Crystal; Space group; Case; Functional; Remark; Result
C2P2TiV3; No. 156; (11-20) surface plane, 4.6 Å film; r2SCAN; -; average DOS within approximately ±0.2 eV of the Fermi level 0.627 states/eV per atom
Mo3NbS7Se; No. 8; neutral Mo vacancy (next to 6 S), 24-atom cell, from the pure elements; MACE-MPA-0 (machine-learned potential); doubtful: it includes the strain energy of another functional's geometry; E_form 4.84 eV